First-principles data

At the PET-OMat-S (machine-learned potential) level, ordered Hg0.2Mg0.4Zn0.4Se0.2Te0.8 [Cm] shows an E_form of -0.60 eV per atom.
According to WC, LaAu2Ag2 [I4/mmm] (remark: doubtful: it includes the strain energy of another functional's geometry) has an E_form of -0.39 eV per atom.
According to rVV10, Cr3CoTe4Br4 [P1] has a mean atomic volume of 26.1 A^3/atom.
According to SOGGA, Sr5SnS6 [C2/m] has an E_form of -1.84 eV per atom.
At the r²SCAN level, a selenium-for-bromine substitution (SeBr) (next to 5 Cs and 1 Rb) in ordered Cs0.75Rb0.25Br [Cmmm] (1 in every 16 substituted) shows a net spin magnetic moment per cell of 1 Bohr magnetons.
According to r2SCAN+SOC, the neutral tantalum self-interstitial (Ta_i) in TaNb4VC3 [P3m1] (simulation box of 36 atoms) has a density of states within about 0.4 eV of the Fermi energy of 0.466 states/eV per atom.
At the HSE level, a (110)-oriented surface of La3Ag2Zn [P4/mmm] (5.3 Å thin film) (remark: doubtful: it includes the strain energy of another functional's geometry) shows a specific surface energy of 0.85 J/m^2.
According to r²SCAN, a neutral carbon vacancy (VC) (site 4 of 4) in ordered W0.5Mo1.5C [P2] (simulation box of 24 atoms) has a mean outward relaxation of the nearest neighbours around the defect of -0.046 Å and a maximum atomic displacement in the host lattice of 0.063 Å.
At the MS-PBEl level, β′-Mg9Si5 shows a density of states within about 0.4 eV of the Fermi energy of 0.073 states/eV per atom.
At the HSE level, a cobalt-for-iridium substitution (CoIr) (5-fold site) in LaIr2SnGe [Cmme] (1 in every 12 substituted) shows a ΔE_sub of 1.51 eV.
According to r2SCAN+D3(BJ)-ATM, a sheet of Na2ZrCl6 [R-3] (1 layer) has a hole effective mass (harmonic mean over directions) of 5.979 m_0.
At the EAM (force field) level, MoNi2 [P6/mmm] (remark: without LO-TO splitting) shows a highest-frequency Γ mode without LO–TO splitting of 259 cm⁻¹.
According to r²SCAN, a neutral thallium-on-tellurium antisite (TlTe) (site 2 of 2) in Tl2Cu2GeTe4 [Fmm2] (simulation box of 36 atoms) has a calculated electronic gap between occupied and empty levels of 0.000 eV.
At the r²SCAN level, a two-dimensional (2D) nanosheet of In2PbF4 shows a valence band maximum below the vacuum level of 5.53 eV.
At the r²SCAN level, a neutral gallium vacancy (VGa) in Sc4RhZnGa2 [R-3m] (simulation box of 32 atoms) shows a density of states within about 0.4 eV of the Fermi energy of 0.555 states/eV per atom.
According to HSE12s, a gold-for-platinum substitution (AuPt) in PtPd3 [P-6m2] (11.1% Au substitution) has a density of states within about 0.4 eV of the Fermi energy of 1.237 states/eV per atom.